amorphous SiO$_{2}$ with 4.1 OH groups/nm², O atom (in O2S; bonded to S, and to Si of the surface; accepting an H bond from O) of reacted SO2 (inserted into a surface Si-O bond), at a coverage of 0.69/nm²
functional: r2SCAN ΔSCF on r2SCAN+rVV10 geometries
remark: not checked against measurements; one small patch, and a learned potential made the glass; the surface is metastable, as it has a lower form; other products may be lower
O 1s core-level shift (CLS) from the line of O bound to S in gas-phase SO$_{2}$: -0.86 eV
initial-state term of ΔE$_{B}$(O 1s) relative to O attached to S in SO$_{2}$ gas: 0.42 eV
screening contribution to the O 1s binding energy shift with respect to O bound to S in gaseous SO$_{2}$: -1.28 eV

HZO in #7, missing Hf atom next to interstitial H, polar orthorhombic phase, Hf and Zr in alternate (001) planes, charge -3, atom: O with 1 H at 0.97 Å, 1 Hf at 2.14 Å and 1 Zr at 2.18 Å, 1.0 Å from the defect
functional: PBEsol ΔSCF on r2SCAN geometries
remark: such values missed their lab check
O 1s core-level shift relative to the same site in the perfect crystal: 0.88 eV
O 1s core-level binding energy shift relative to the average over O sites in the perfect crystal: 0.65 eV

hydroxylated m-ZrO$_{2}$($\bar{1}$11) at a bridging OH coverage of 4.5 nm⁻², O atom (bonded to C, and to Zr of the surface; accepting an H bond from O) of intact adsorbed acetylacetone (enol), at a coverage of 0.75/nm²
functional: HSE06 ΔSCF on r2SCAN+rVV10 geometries
remark: not checked against measurements; at best metastable, as a reacted form is lower; a bond of the surface opens
O 1s core-level shift vs. C-bonded O in gaseous Hacac: -1.27 eV

hydroxylated monoclinic HfO2(-111), with 2.3 terminal OH and 2.3 bridging OH per nm², O atom (bonded to H and C, and to Hf of the surface; donating an H bond to O) of intact adsorbed BuOH, coverage 0.76 per nm²
functional: r2SCAN ΔSCF on r2SCAN+rVV10 geometries
remark: not checked against measurements
core-level O 1s binding-energy shift (relative to O bonded to H and C in gaseous BuOH): -0.71 eV
initial-state part of the O 1s shift (relative to O bonded to H and C in gaseous BuOH): 1.16 eV
final-state (screening) part of the O 1s shift (relative to O bonded to H and C in gaseous BuOH): -1.87 eV